## CaPtSn2 in Cmcm, #63
DFT (r2SCAN) results
Pt–Sn nearest-neighbor distance: 2.77 angstrom
Ca–Pt nearest-neighbor distance: 3.06 angstrom

## Sc2ZnSi2 in C2/m
DFT (r2SCAN) results
distance between nearest silicon atoms: 2.40 angstrom
Zn–Si nearest-neighbor distance: 2.43 angstrom
Sc–Si nearest-neighbor distance: 2.75 angstrom

## TlUOsO6 in Imma
DFT (r2SCAN) results
Os–O nearest-neighbor distance: 1.88 angstrom
U–O nearest-neighbor distance: 2.07 angstrom
Tl–O nearest-neighbor distance: 2.77 angstrom

## alpha-ScO(OH) in Pnma
DFT (r2SCAN) results
O–H nearest-neighbor distance: 0.98 angstrom
Sc–O nearest-neighbor distance: 2.05 angstrom

## YPSe4 in P-1, #2
r2SCAN+rVV10 results
P–Se nearest-neighbor distance: 2.16 angstrom
Y–Se nearest-neighbor distance: 2.84 angstrom

## Na3In3GeI8 in R-3m, #166
r2SCAN+rVV10 results
Ge–I nearest-neighbor distance: 3.05 angstrom
Na–I nearest-neighbor distance: 3.18 angstrom
In–I nearest-neighbor distance: 3.44 angstrom

## CuNbO3 in R-3
DFT (r2SCAN) results
Nb–O nearest-neighbor distance: 1.92 angstrom
Cu–O nearest-neighbor distance: 2.05 angstrom

## Zr3TiZn2 in Cmmm, #65
DFT (r2SCAN) results
Zr–Zn nearest-neighbor distance: 2.85 angstrom
Zr–Ti nearest-neighbor distance: 2.90 angstrom

## CaRhIrP2 in P3221, #154
DFT (r2SCAN) results
Ir–P nearest-neighbor distance: 2.24 angstrom
Rh–P nearest-neighbor distance: 2.33 angstrom
Ca–P nearest-neighbor distance: 3.00 angstrom

## Mg2In3Ga4 in C2/c
DFT (r2SCAN) results
distance between nearest gallium atoms: 2.65 angstrom
In–Ga nearest-neighbor distance: 2.83 angstrom
Mg–Ga nearest-neighbor distance: 2.92 angstrom

## BaHfAs2 in P63/mmc
r2SCAN+rVV10 results
Hf–As nearest-neighbor distance: 2.75 angstrom
Ba–As nearest-neighbor distance: 3.22 angstrom

## cubic Laves phase NdIr2
DFT (r2SCAN) results
distance between nearest iridium atoms: 2.70 angstrom
Nd–Ir nearest-neighbor distance: 3.17 angstrom